Compound & Symmetry & System & Theory & Remark & Result \\
\hline
HfZrO₄ & Pc & complex of C on the O site and Si on the Hf site, chemically ordered alloy, most stable configuration at every charge state & r²SCAN & the supercell may bias an open shell's anisotropy; not checked against measurements & lowest eigenvalue of the elastic dipole tensor in charge state +1, with the Fermi level at the VBM (positive for lattice expansion) 0.2 eV; intermediate principal double-force moment of the defect (elastic dipole, positive = expansive), charge +1, Fermi level at the top of the valence band 3.3 eV; P1 in the +1 charge state for EF = Ev (elastic dipole principal values ordered P1 ≥ P2 ≥ P3, positive for dilatation of the crystal) 13.0 eV \\
RuF₅* → RuF₄* + F* on Ru/Si-terminated RuSi(110) with the CsCl structure & - & - & RPBE//rev-vdW-DF2 & - & Ea from the adsorbed reactant 0.99 eV; Ea,app (from the gas-phase reactant) -2.17 eV \\
the gas-phase dissociation GaCl2(SMe)⁺ → GaCl(SMe) + Cl⁺ & - & - & ωB97M-V//ωB97X-D3(BJ) & not checked against measurements & D(0 K) 7.82 eV \\
amorphous SiO₂ with 4.1 Si-CH₃ groups/nm² & - & surface C atom (bonded to 3 H; 1.0 Å below the adsorbate-free surface's top heavy atom) beside reacted atomic F (bonded to the surface, from which CH3 came loose), adsorbate coverage of 0.69 per nm² & r2SCAN on r2SCAN+rVV10 geometries & one small patch, and a learned potential made the glass; other products may be lower; less sure, as electrons probably drifted into a level that the hole pulls down & q_Bader(C) with the core hole (hole charge included) -0.77 e; local spin moment of C in the presence of the core hole 0.67 Bohr magnetons \\
second transition state in the aqueous cleavage of the Si-Si bond of SiH2(OH)-SiH3 (a cluster model of silicon) by water & - & 3 further explicit waters, in pure water, direct path with no adduct; at this point: 2 H transfers & B3LYP-D4/C-PCM & - & silicon–silicon separation along the bond to the leaving group 4.149 Å; abs(ν_imag) 362 cm⁻¹ \\
dissociative ionization of gaseous ReO₃ into ReO₂ + O⁺ + 2 e⁻ by electron impact & - & - & ωB97M-V//ωB97X-D3(BJ) & not checked against measurements & thermodynamic energy threshold E_thr at 0 K 20.16 eV \\
formation of the NiCl(PH₃)⁺/Cl⁻ ion pair in electron collisions with free NiCl₂(PH₃) molecules & - & - & B2GP-PLYP-D3(BJ)//ωB97X-D3(BJ) & not checked against measurements & thermodynamic energy threshold E_thr at 0 K 7.62 eV \\
elementary step cyclo[C(CHCH₂)CHCHCHCHCH]* + O* -> cyclo[C(CHCH)CHCHCHCHCH]* + OH* on the Mo(110) surface & - & - & rev-vdW-DF2 & - & carbon-hydrogen distance in the activated complex (bond being broken) 1.57 Å; d(H–O) at the transition state for the incipient bond 1.22 Å; magnitude of the TS imaginary frequency with the slab atoms held fixed 1395 cm⁻¹; q_Bader(ads) at the TS -2.30 e; E_ZPE(TS) − E_ZPE(IS) -0.13 eV \\
unpassivated silicon (100) in the p(2×2) tilted-dimer structure & - & reacted GaEt3 (split into C4H10Ga (on Si) and C2H5 (on Si)), adsorbate coverage of 0.85 per nm² & r2SCAN on r2SCAN+rVV10 geometries & other products may be lower & adsorption-induced vacuum level shift ΔE_vac (relative to the surface without adsorbate) -0.62 eV \\
gaseous RuI⁺ & - & quintet, cation of: ruthenium monoiodide & ωB97X-D3(BJ) & - & ZPVE 0.018 eV; harmonic vibrational wavenumber 288 cm⁻¹ \\
transition state of the gas-phase protolysis Ir(MeCp)(chd) + CH3OH → Ir(CH3O)(chd) + MeCpH & - & singlet path; MeCpH: 1-methylcyclopentadiene, chd: 1,3-cyclohexadiene & ωB97X-D3(BJ) & - & imaginary-mode wavenumber (magnitude) 1254 cm⁻¹; net Hirshfeld charge on the first reactant moiety -0.01 e \\
low-k organosilicate glass (SiCOH) with a 2:3 CH3:Si ratio (Si₂₇C₁₈O₄₅H₅₄ supercell) & - & one H2O molecule, passing through one cell's bottleneck ring (7 Si, 7 O), centered 2.22 Å from the nearest glass atom before insertion, nearest contact H···H = 1.95 Å & r2SCAN+rVV10 & not checked against measurements; the glass is a bond-switching model; a lower path may be missing & permeation barrier (highest point on the lowest-barrier path through the glass, relative to the free gas) 0.03 eV; migration barrier from the lowest-energy site to the highest saddle point on the most favorable path through the glass 0.53 eV; ZPE correction to the activation energy of permeation 0.08 eV \\
the reaction SiIN(CH3)2* → N(CH3)2* + SiI* on Si-terminated ZrSi2(021) (axes c < a < b) & - & - & rev-vdW-DF2 & this method missed its lab check & Ea from the adsorbed reactant 0.41 eV \\
ZrC & Fm-3m & Cu on Zr's site & r²SCAN & not checked against measurements & E_sol(Cu), μ_Cu = E_bulk(Cu), μ_Zr = E_bulk(Zr) 7.27 eV \\
(1̄11)-oriented monoclinic HfO₂ after surface hydroxylation (2.3 × 10¹⁴ terminal and 2.3 × 10¹⁴ bridging OH groups/cm²) & - & surface Hf atom (bonded to 6 O, and to N of the adsorbate; 1.7 Å below the adsorbate-free surface's top heavy atom; one of 2 alike) beside the adsorbed product of the step O-H* + Hf(NEt2)4 → O-Hf(NEt2)3* + HNEt2, adsorbate coverage of 0.76 per nm² & PBEsol ΔSCF on r2SCAN+rVV10 geometries & its lab check passed, but had no case like this; its calibration, in a metal, may not carry over; the product may have lower forms; less sure for a transition metal in a compound & Hf 4f7/2 binding energy (referenced to the vacuum level of the adsorbate-free surface, calibrated to one measured line) 20.97 eV \\
bond scission of adsorbed CH₃NC(CH₃)NCH₂ that gives CH₃NC(CH₃)NCH* and H* on cobalt (0001) & - & - & optB88-vdW//rev-vdW-DF2 & not checked against measurements & reaction energy relative to isolated adsorbed species, without coadsorbate interactions -0.15 eV \\
cyclo[CH2CH2CH2CH2CH2] adsorbed on Si-terminated C49-TiSi2(021) (axes a < c < b) & - & - & rev-vdW-DF2 & - & longest C–C bond in the adsorbed species 1.56 Å \\
aqueous [Zn(H2PO4)(H2O)5]⁺ & - & octahedral, singlet, ligand bound by 1 phosphoryl O, protonated at phosphoryl O ×2; ligand, in any protonation state: phosphate & B3LYP-D4/C-PCM with 12 explicit outer waters & - & average Zn–O(phosphoryl) bond length 2.083 Å; mean zinc–oxygen distance for inner-sphere water ligands 2.155 Å; no. of H-bonds donated to outer H₂O 9; number of hydrogen bonds accepted from outer-sphere water molecules 6 \\
amorphous phase of In-Ga-Zn-O with 3:1:1 cation stoichiometry & - & O atom (bonded to 4 In; 3.15 Å from the defect) at interstitial H (charge +1; as a hydroxyl; nearest metals In at 2.5 Å, Ga at 2.6 Å, In at 2.7 Å, In at 2.7 Å and In at 2.8 Å) & r²SCAN & not checked against measurements; a learned potential made the glass; without the cell's charged background, about 0.2 eV higher per unit of positive charge; with the core hole its sign may differ & O 1s binding energy shift in the initial-state approximation, relative to the O mean in the pristine film -0.21 eV; initial-state O 1s core-level binding energy shift relative to the same atom in the defect-free structure 0.16 eV \\
Σ29 (520)[001] symmetric tilt grain boundary in CsCl-type RuAl & - & - & LDA + Landauer transport & the same calculation in r2SCAN missed its lab check on pure metals' clean boundaries; a lower structure may exist; its magnetic state is unsure & AR_↑ 4.23 fΩ m²; spin-down resistance-area product 4.23 fΩ m² \\
Al(CH3) adsorbed on Al-terminated Al3Ti(110) & - & - & r2SCAN+rVV10//rev-vdW-DF2 & the same calculation in rev-vdW-DF2 missed its lab check & formation energy w.r.t. Al(s) + CH₄(g) + H₂(g) 0.00 eV \\
amorphous In-Ga-Zn oxide (In:Ga:Zn = 10:1:1) & - & O atom (bonded to 3 In and 1 Ga; 3.71 Å from the defect) at an O vacancy holding two H (charge 0; as two H on metals; the missing O was bonded to 3 In; nearest metals In at 1.7 Å, In at 2.3 Å, In at 2.3 Å, In at 3.1 Å and In at 3.6 Å) & HSE06 on r2SCAN geometries & such values missed their lab check; a learned potential made the glass & C_Q(¹⁷O) 2.20 MHz \\
amorphous Al₂O₃ surface with an OH density of 7.2 nm⁻² & - & reaction O-H* + HfCp2Me2 → O-Hf(C5H5)2Me* + CH4 (HfCp2Me2 = bis(cyclopentadienyl)dimethylhafnium), A = 1.11 nm² per cell & r2SCAN+rVV10 & this method missed its lab check on barriers; one patch of a glass that a learned potential made; the slab has a lower form & ΔETS (vs. separated reactants) -0.74 eV \\
LaCoGe₃ & I4mm & DFT-r2SCAN optimised crystal structure & HSE06 & - & vF (Fermi-surface average) 6.69 ×10⁵ m/s \\
the gas-phase oxidative addition Ir(C2H4)(acac) + SiH4 → IrH(C2H4)(SiH3)(acac) & - & acac: acetylacetonate & ωB97X-D3(BJ) & - & ΔS of reaction at 1 bar and 298 K -151.4 J/(mol K); vibrational zero-point term in ΔrH 12.9 kJ/mol \\
Pt & Fm3̄m & scandium on a platinum site at a coherent twin boundary (CTB) on (111) & r²SCAN & - & Q_Bader(Sc), site nearest the fault plane 1.70 e; nearest-neighbor distance of Sc on the site nearest the fault plane 2.779 Å; Q_Bader(Sc), far from the fault 1.70 e; shortest interatomic distance to Sc at a site far from the fault 2.771 Å; relaxation volume at a bulk-like site far from the fault plane 2.0 Å^3 \\
w-Al₀.₇₅Sc₀.₂₅N:La with La at 16.7% of cation sites & - & (0001) film, -2% epitaxial strain, one Al₂₈Sc₁₂La₈N₄₈ SQS supercell, single-domain state & LDA & not checked against measurements & elastic stiffness constant C11 214 GPa; elastic stiffness constant C12 138 GPa; elastic stiffness constant C13 123 GPa; elastic stiffness constant C33 243 GPa; elastic stiffness constant C44 50 GPa \\
layered hexagonal (held flat) AlN with Y on 16.7% of the cation sites & - & clamped to the wurtzite phase's (0001) plane at -1% biaxial strain, one quasi-random Al40Y8N48 cell & r2SCAN+rVV10 & - & effective number of nearest neighbors of Al 3.3; average length of bonds to Al 1.817 Å; effective number of nearest neighbors of Y 4.3; average length of bonds to Y 2.161 Å; effective number of nearest neighbors of N 3.0; average length of bonds to N 1.830 Å \\
HfF₄(100) facet & - & ligand transfer F* + B(CH3)3 → CH3* + BF(CH3)2, which hands CH3 to a top Hf atom (originally bonded to 6 F), surface area of 1.52 nm² per cell & r2SCAN+rVV10 & - & difference in zero-point energy between the transition state and the adsorbed state (TS minus adsorbed) 0.02 eV; zero-point correction to the apparent activation barrier, measured from the separated reactants 0.07 eV; zero-point energy correction to the pre-reaction adsorption energy 0.05 eV; zero-point energy correction to the reaction energy, from separated reactants to separated products -0.03 eV \\
ML SnS (SnS structure) & - & nonpolar phase at the polar phase's lattice constants, under +4% biaxial strain & r2SCAN+rVV10 & not checked against measurements & energy measured from that of the polar phase 252.01 meV per 4-atom cell \\
clean W(110) surface & - & reaction [C5H7O2]* + MoOF4 → F* + [C5H7O2]MoOF3* at a full inhibitor layer of acetylacetone (enol) (bound by Hacac → C5H7O2* + ½ H2; 2.7 per nm²), A = 1.48 nm² per cell & rev-vdW-DF2//r2SCAN+rVV10 & not checked against measurements; an unconfirmed saddle & ΔETS (vs. separated reactants) 0.09 eV \\
monoclinic ZrO₂ & P2₁/c & As on the O site, charge 0, spin 1/2, on the O site with 3 Zr at a mean 2.09 Å, about C1 symmetry, nucleus: O with 3 Zr at 2.08 to 2.23 Å, 2.6 Å from the atom with the most spin & HSE06 & this charge is never the stable one & isotropic hyperfine parameter a for ¹⁷O -17.4 MHz; ¹⁷O anisotropic hfi parameter (A∥ − a)/2 -6.78 MHz; e²qQ/h for ¹⁷O -1.31 MHz; ηQ 0.85; Voronoi spin population of the atom 0.044 electrons; site-projected net spin of s character (PAW sphere) 0.002 electrons \\